DFT results

formula  space group  method  Voigt–Reuss–Hill shear modulus [GPa]  Young's modulus (Voigt–Reuss–Hill average) [GPa]  C11 [GPa]  C12 [GPa]  C13 [GPa]  C33 [GPa]
TiCoPtGa  I-4m2, #119  MACE-MPA-0 (machine-learned potential)  65.88  176.6  247.2  154.3  157.7  223.3
Sc2InAl3N6  P3m1  PET-MAD-S 1.6 (machine-learned potential)  153.0  374.5  455.8  137.9  82.36  515.9